Simulation summary

[r2SCAN shifted to the HSE06 gap] BrH₂O₆RbSe₂Zn (space group P2/c): direct absorption onset at α = 1 μm⁻¹ = 5.68 eV, computed E_onset − E_g = 0.11 eV, direct absorption onset at α = 10 μm⁻¹ = 6.14 eV, optical absorption coefficient for vertical transitions at a wavelength of 589 nm = 0.00 per μm, theoretical maximum power conversion efficiency of a 0.5 μm thick solar cell from direct absorption = 0.0 %
[r2SCAN shifted to the HSE06 gap] Eu2Si2O7 (space group Pnma): direct absorption onset at α = 1 μm⁻¹ = 3.42 eV, computed E_onset − E_g = 0.05 eV, direct absorption onset at α = 10 μm⁻¹ = 3.70 eV, optical absorption coefficient for vertical transitions at a wavelength of 589 nm = 0.00 per μm, theoretical maximum power conversion efficiency of a 0.5 μm thick solar cell from direct absorption = 1.6 %
[r2SCAN+U shifted to the HSE06 gap] TmCoO3 (space group Pnma) (remark: 4f levels left out): direct absorption onset at α = 1 μm⁻¹ = 3.34 eV, computed E_onset − E_g = 0.11 eV, direct absorption onset at α = 10 μm⁻¹ = 3.55 eV, optical absorption coefficient for vertical transitions at a wavelength of 589 nm = 0.00 per μm, theoretical maximum power conversion efficiency of a 0.5 μm thick solar cell from direct absorption = 2.0 %
[r2SCAN+U shifted to the HSE06 gap] AsCrO₆Ti (space group P3̄1c): direct absorption onset at α = 1 μm⁻¹ = 3.90 eV, computed E_onset − E_g = 0.05 eV, direct absorption onset at α = 10 μm⁻¹ = 4.20 eV, optical absorption coefficient for vertical transitions at a wavelength of 589 nm = 0.00 per μm, theoretical maximum power conversion efficiency of a 0.5 μm thick solar cell from direct absorption = 0.1 %
[r2SCAN+rVV10 shifted to the HSE06 gap] C₁₈H₂₂N₂O₁₀ (space group P1̄): direct absorption onset at α = 1 μm⁻¹ = 3.24 eV, computed E_onset − E_g = 0.05 eV, direct absorption onset at α = 10 μm⁻¹ = 3.45 eV, optical absorption coefficient for vertical transitions at a wavelength of 589 nm = 0.00 per μm, theoretical maximum power conversion efficiency of a 0.5 μm thick solar cell from direct absorption = 2.3 %
[r2SCAN shifted to the HSE06 gap] Sr4Hf3TiO12 (space group P-1): direct absorption onset at α = 1 μm⁻¹ = 4.63 eV, computed E_onset − E_g = 0.30 eV, direct absorption onset at α = 10 μm⁻¹ = 5.05 eV, optical absorption coefficient for vertical transitions at a wavelength of 589 nm = 0.00 per μm, theoretical maximum power conversion efficiency of a 0.5 μm thick solar cell from direct absorption = 0.0 %
[r2SCAN shifted to the HSE06 gap] GaO₆SbZr (space group P4₂nm): direct absorption onset at α = 1 μm⁻¹ = 5.11 eV, computed E_onset − E_g = 0.69 eV, direct absorption onset at α = 10 μm⁻¹ = 5.70 eV, optical absorption coefficient for vertical transitions at a wavelength of 589 nm = 0.00 per μm, theoretical maximum power conversion efficiency of a 0.5 μm thick solar cell from direct absorption = 0.0 %
[r2SCAN+rVV10 shifted to the HSE06 gap] C12H12DyNaO12 (space group C2221) (remark: 4f levels left out): direct absorption onset at α = 1 μm⁻¹ = 4.47 eV, computed E_onset − E_g = 0.70 eV, direct absorption onset at α = 10 μm⁻¹ = 4.51 eV, optical absorption coefficient for vertical transitions at a wavelength of 589 nm = 0.00 per μm, theoretical maximum power conversion efficiency of a 0.5 μm thick solar cell from direct absorption = 0.0 %